Computed values

C34H54S2 [P-1] / LDA / theoretical minimum direct band gap 2.605 eV
gold monosulfide [Fm-3m] / vdW-DF3-opt2 / incompressibility 114 GPa
BaV4O6 [P4/mmm] / HSE06 / N(E) within ~0.4 eV of EF 0.172 states/eV per atom
GeSn8C [R3m], under 0.5 GPa pressure / r²SCAN / volumetric strain -1.005 %
CuNi2Se4 [C2/m] / r2SCAN+rVV10 (remark: doubtful: it includes the strain energy of another functional's geometry) / E_form -0.3 eV/atom
Sc2FeGa4Sn2 [I4/mmm] / PBEsol / incompressibility 88 GPa
A15 V3Pt [Pm-3n], -2% uniaxial strain along [111] / r²SCAN / lattice parameter a 4.778 Å / crystallographic density Dx 10.60 g/cm³ / mean NN distance 2.456 Å / shortest center-to-vertex distance in the Pt coordination polyhedron 2.657 Å / maximum distance from Pt to its first-shell neighbors 2.685 Å / mean transverse strain ε_trans 0.678 % [lab value: unstrained V3Pt (cubic, Pm-3n): a = 4.808 Å]
La2YScO6 [P-6m2] / HSE06 / lattice parameter a 6.051 Å / unit-cell edge length c 6.152 Å / crystallographic density Dx 4.321 g/cm³ / mean NN distance 2.261 Å
AuAgGa2 [Cmcm], at the lattice parameters of AuZnGa2 / r2SCAN+SOC / N(E) within ~0.2 eV of EF 0.290 states/eV per atom
Na2UBr6 [Fm-3m] / PBEsol / E_form -1.4 eV/atom
La4GeAsTe2 [P2/m], +0.5% equibiaxial strain in (010) / r²SCAN / N(E) within ~0.2 eV of EF 0.330 states/eV per atom / strain energy per atom 0.589 meV/atom / mean in-plane stress σ∥ (positive = tensile) 0.563 GPa
MnP-type tungsten phosphide / PBEsol / N(E) within ~0.2 eV of EF 0.403 states/eV per atom / arithmetic mean of the Voigt and Reuss shear moduli 132.4 GPa / isotropic Young's modulus in the Voigt–Reuss–Hill (VRH) scheme 336.3 GPa / Poisson's ratio from the Hill-averaged bulk and shear moduli 0.270 / longitudinal wave velocity of the polycrystalline aggregate 5.798 km/s / polycrystalline shear wave velocity 3.255 km/s
BaMgS2 [Pmmn] / PBEsol / incompressibility 53 GPa
ZrSn2O6 [P-31m] / mBJ / average electron effective mass 1.09 m0
zirconium diiodide [R3m] / LDA (remark: doubtful: it includes the strain energy of another functional's geometry) / E_form -1.6 eV/atom [lab value: ZrI2 (phase not stated): formation enthalpy = -259.41 kJ/mol (298 K)]
La2Pd4GeSb3 [P-4m2] / PBEsol (remark: without LO-TO splitting) / maximum zone-center phonon frequency (no LO-TO splitting) 218 cm⁻¹
AgMnAuAsTe4 [I-4] / PET-OMat-S (machine-learned potential) / E_form 0.0 eV/atom
ordered TiS0.5Se0.5Te [R3m] / HSE06+D3(BJ) / theoretical minimum direct band gap 1.213 eV
U4Ir4TlIn [P4/m], +1.5% equibiaxial strain in (001) / r²SCAN (remark: doubtful) / volume 22 Å³/atom
Sn2SiPTe2 [P-4m2] / optB88-vdW / volume 27 Å³/atom
tribromofluoromethane [Pnma], under 4.5 GPa pressure / rVV10 / volume 21 Å³/atom
RbNCO [R3m] / PBEsol / static dielectric constant 4
BaNi4InO7 [F-43m], UUDD spin arrangement / PBEsol / magnetization M 0.0 μB/atom
Li3Ge [Fm-3m] / LDA / volume 14 Å³/atom